Simulation summary

The (100) surface of Mg3Ru (I4/mmm) (8.2 Å film) was studied in HISS, where its calculated VBM–CBM gap equals 0.0 eV.
Pb4SSeTe2 (I4/mmm) was studied in DFT (r2SCAN) (remark: doubtful: the cell and its end members may not have kept one structure), where its alloy formation enthalpy from the P4/mmm parent compounds Pb4STe3 and Pb4SSe3 equals 11.3 meV per atom.
the Br6LiRb2Rh(11-20) surface (P-3m1) (14.5 Å film) was studied in SevenNet-l3i5+D3(BJ) (machine-learned potential), where its surface energy per unit area equals 0.2 J/m2.
Ta4Pt4Si3Ge (Pm) was studied in SevenNet-0 (machine-learned potential), where its bulk modulus B0 equals 198 GPa.